At the PBEsol level, monoclinic ZrTi₂N₃ (No. 15) shows a volume of 10 Å³/atom.
At the PBE+D3 level, the elpasolite-type Cs₂AgInF₆(110) surface (9.6 Å thick film) (remark: doubtful: it includes the strain energy of another functional's geometry) shows a surface energy of 0.5 J/m2.
According to PBEsol, the alpha-LiSiNO(100) surface (7.9 Å thick film) (remark: doubtful: it includes the strain energy of another functional's geometry) has a surface energy of 1.6 J/m2.
In experiments on Si (Fd-3m), a = 5.43 Å (diamond, 300 K) and the density is 2.33 g/cm³ (diamond type). At the PBEsol level, diamond cubic Si (Fd-3m) shows a lattice constant a of 5.433 Å, a density of 2.326 g/cm³, a mean distance to the nearest neighbour of 2.353 Å and a mean distance from Si to its 4 nearest neighbours of 2.353 Å.
According to HSE06@PBE, the (001) surface of Sr2PdO3 (Immm) (6.4 Å film) has a calculated band gap of 2.0 eV.
At the PET-OMAD-S (machine-learned potential) level, the (001) surface of rock-salt InN (Fm-3m) (11.6 Å film) shows a surface energy of 0.8 J/m2.
According to PBEsol, a Zn_Li center (3-fold site) in hexagonal LiCaSn (No. 187) (substituted fraction x = 1/12) (remark: doubtful) has a density of states within about 0.4 eV of the Fermi level of 0.341 states/eV per atom.
According to PBEsol, a 2D form of BiSbSeTe₂ has an ionization energy of 5.1 eV.
At the r2SCAN level, the M'-YTaO₄(010) surface (No. 13) (5.5 Å thick film) shows an electron affinity of 2.8 eV.
According to rev-vdW-DF2, a 2D form of tetragonal CuSnS₂ (No. 99) (5L) has a density of states within about 0.2 eV of the Fermi level of 0.325 states/eV per atom.
According to PBE+D3(BJ), a Ge_As center (site 4 of 5) in rhombohedral Al₇P₂As₅ (No. 160) (substituted fraction x = 1/15) (remark: doubtful: it includes the strain energy of another functional's geometry) has a substitution energy of 1.9 eV.
At the LDA level, the trigonal Al₃P₂As(112̄0) surface (No. 156) (7.8 Å thick film) shows an electron affinity of 4.5 eV.
According to PBE, monoclinic ordered ZnGa₀.₅AlIn₀.₅O₄ (No. 12) has an energy of formation of -2.1 eV/atom.
At the PBE level, an Ag_Si center in orthorhombic TiSiO₄ (No. 65) (substituted fraction x = 1/4) (remark: doubtful) shows a net spin moment of the cell of 0.500 μB and a largest spin moment on one atom of 0.169 μB.
At the PBE level, the monoclinic Hf₃C₂N(100) surface (No. 12) (13.7 Å thick film) (remark: doubtful: it includes the strain energy of another functional's geometry) shows a surface energy of 1.6 J/m2.
According to PBE, the (110) surface plane of tiemannite (HgSe) (4.4 Å thick film) has a surface energy of 0.1 J/m2.
At the HSE06 level, the (11-20) surface of Mg2CdZnO4 (P3m1) (6.6 Å film) shows a calculated smallest direct gap of 3.205 eV.
In experiments on InSb (F-43m), the ionisation energy is 4.8 eV (sum of gap and electron affinity). According to PBE, the wurtzite InSb(112̄0) surface (No. 186) (4.7 Å thick film) has an ionization energy of 5.0 eV.
At the PBE level, monoclinic Ti₃GeO₈ (No. 10) shows a lattice constant a of 4.611 Å, a lattice constant b of 2.944 Å and a lattice constant c of 9.230 Å.
According to HSE06, a film, in (010) orientation, of PtAuSn₈ (roughly 12 angstroms thick, using the ordered phase's crystallographic axes, outermost tin atoms replaced by gallium) (remark: doubtful: this k-mesh is coarse for a metal) has a work function of 4.0 eV.
According to PBEsol, the D03 TaW₃(110) surface (9.0 Å thick film) has a density of states within about 0.2 eV of the Fermi level of 0.730 states/eV per atom.
At the PBEsol level, Ag2PbSiS4 (Aem2) shows a volume of 23 Å³/atom.
According to PBE, a neutral Si vacancy (site 1 of 2) in SnGeSi2O8 (Imm2) (36-atom cell, from the pure elements) (remark: doubtful: it includes the strain energy of another functional's geometry) has a defect formation energy of 13.1 eV.
At the PBEsol level, tetragonal CuMgZnGaS₄ (No. 82) shows a volume of 20 Å³/atom.